{"compound": "AlH3(N(CH3)3) adsorbed on Ir(111) precovered with 2.5 Me-amd per nm²", "system": "1.61 nm² cell, Me-amd: N,N'-dimethylacetamidinate", "method": "r2SCAN+rVV10//rev-vdW-DF2", "remark": "the same calculation in rev-vdW-DF2 missed its lab check on clean surfaces; it may split as it lands", "energy of adsorption (negative = exothermic) [eV]": -4.20}
{"compound": "CF2/TiO2-terminated tetragonal SrTiO3(001) (clean)", "system": "adsorbed as the whole molecule, 0.83 per square nanometre", "method": "HSE06-D3//r2SCAN+rVV10", "remark": "not checked against measurements; the real surface's reconstruction is left out; at best metastable, as a reacted form is lower in r2SCAN+rVV10", "adsorption energy, defined as E(adsorbate/surface) − E(surface) − E(free adsorbate) [eV]": -2.35}
{"compound": "C6H6 adsorbed on Si-terminated tetragonal WSi2(112) precovered with 14.5 Si per nm²", "system": "1.24 nm² cell", "method": "optB88-vdW//rev-vdW-DF2", "remark": "the same calculation in rev-vdW-DF2 missed its lab check on clean surfaces; the layer rearranges into a lower form than its reference; an adsorbed state may be short-lived; the search may have missed a lower arrangement of the layer", "energy of adsorption (negative = exothermic) [eV]": -1.00, "ΔΔE_ads vs. clean surface (positive = weaker binding) [eV]": -0.01}
{"compound": "MoOF4* on CH3-precovered Mo(110), 7.1 CH3 nm⁻²", "system": "in-plane cell area 1.12 nm²", "method": "r2SCAN+rVV10//rev-vdW-DF2", "remark": "the same calculation in rev-vdW-DF2 missed its lab check on clean surfaces; the layer rearranges into a higher form than its reference, and a lower one may exist", "energy of adsorption (negative = exothermic) [eV]": -2.50}
{"compound": "SiH3Cl on Co/Si-terminated CoSi(100) with 13.7 preadsorbed Si atoms per nm²", "system": "in-plane cell area 1.17 nm²", "method": "optB88-vdW//rev-vdW-DF2", "remark": "the same calculation in rev-vdW-DF2 missed its lab check on clean surfaces", "energy of adsorption (negative = exothermic) [eV]": -0.43}
{"compound": "SiH3Cl adsorbed on Si-terminated C54-TiSi2(111) precovered with 1.7 C6H6 per nm²", "system": "1.82 nm² cell", "method": "RPBE//rev-vdW-DF2", "remark": "the same calculation in rev-vdW-DF2 missed its lab check on clean surfaces; a pose with a barely broken bond is lower; an adsorbed state may be short-lived", "energy of adsorption (negative = exothermic) [eV]": 0.27}
{"compound": "RuCp2/Rh(111) (clean surface)", "system": "adsorbed as the whole molecule, 1.01 per square nanometre", "method": "vdW-DF2", "remark": "the same calculation in r2SCAN+rVV10 missed its lab check; partly dissociated, with a bond stretched by over 18%; at best metastable, as a reacted form is lower in r2SCAN+rVV10", "adsorption energy, defined as E(adsorbate/surface) − E(surface) − E(free adsorbate) [eV]": -0.75}
{"compound": "atomic N adsorbed on AlN(10-10), with one NH2 on each top Al and one H on each top N", "system": "surface concentration 1.08E14 cm-2", "method": "HSE06-D3//r2SCAN+rVV10", "remark": "not checked against measurements; at best metastable, as a reacted form is lower in r2SCAN+rVV10", "adsorption energy, defined as E(adsorbate/surface) − E(surface) − E(free adsorbate) [eV]": -0.11, "adsorption energy E_ads, with ½ E(N2) as the adsorbate reference [eV]": 4.79}
{"compound": "Al(C2H5)2Cl adsorbed on Al-terminated NiAl(100)", "method": "RPBE//rev-vdW-DF2", "remark": "the same calculation in rev-vdW-DF2 missed its lab check; some starts fell apart, so it may be short-lived", "energy of adsorption (negative = exothermic) [eV]": -0.97, "E_f (vs. Al(s), CH4(g), HCl(g), H2(g)) [eV]": 1.17}
{"compound": "WF6 on am-Ta2O5 with a surface OH concentration of 4.7×10¹⁴ cm⁻²", "system": "adsorbed as the whole molecule, 0.79 per square nanometre", "method": "r2SCAN+rVV10", "remark": "not checked against measurements; one small patch, and a learned potential made the glass; the surface is metastable, as it has a lower form", "adsorption energy, defined as E(adsorbate/surface) − E(surface) − E(free adsorbate) [eV]": -1.19}
{"compound": "AlH3(N(CH3)3) adsorbed on Al-terminated D023-ZrAl3(110)", "method": "RPBE//rev-vdW-DF2", "remark": "the same calculation in rev-vdW-DF2 missed its lab check; some starts fell apart, so it may be short-lived", "energy of adsorption (negative = exothermic) [eV]": -0.90, "E_f (vs. Al(s), CH4(g), NH3(g), H2(g)) [eV]": 2.47}
{"compound": "HfBr4* on Hf/N-terminated HfN(100)", "method": "RPBE//rev-vdW-DF2", "remark": "the same calculation in rev-vdW-DF2 missed its lab check", "energy of adsorption (negative = exothermic) [eV]": -2.61, "formation energy with Hf(s), HBr(g) and H2(g) as reference states [eV]": -8.12}